DFT results

We ran r2SCAN+rVV10 on AgTe3I (Pmna) and found that its magnetic moment is 0.00 μB per atom. We ran DFT (PBEsol) on K3ZnGa8 (I-4m2) and found that its magnetic moment is 0.00 μB per atom. When NaLi(NO3)2 (P21/c) is calculated with r2SCAN meta-GGA, the magnetic moment is 0.00 μB per atom. When BaTeS3 (P21/m) is calculated with r2SCAN meta-GGA, the magnetic moment is 0.00 μB per atom. We ran r2SCAN meta-GGA on Zr4CoGe (I422) and found that its magnetic moment is 0.00 μB per atom. We ran r2SCAN meta-GGA on TiRuRhIn (R-3m) and found that its magnetic moment is 0.00 μB per atom. We ran r2SCAN+rVV10 on BiRhSe (P213) and found that its magnetic moment is 0.00 μB per atom. We ran r2SCAN+rVV10 on HgReO4 (mercurous perrhenate) (P-1) and found that its magnetic moment is 0.00 μB per atom.